Calculated properties

| compound | space group | system | functional | result |
|---|---|---|---|---|
| tetragonal AgLaMgY | P4mm, No. 99 | (1 1 0)-oriented surface, d<sub>slab</sub> = 5.3 Å | MS-PBEl | work function 3.48 eV |
| Sr2Pt2Al3 | C2/m | (100) surface, 14.6 Å film | HSE | theoretical band gap 0.00 eV |